DFT results

crystal	symmetry	method	remark	enthalpy of mixing ΔH_mix from the Pm end members Sn₂Ge₅Si and Sn₂Ge₅C [meV atom⁻¹]
Sn4Ge10SiC	Pm	GFN1-xTB (tight binding)	doubtful: the cell and its end members may not have kept one structure	-115.3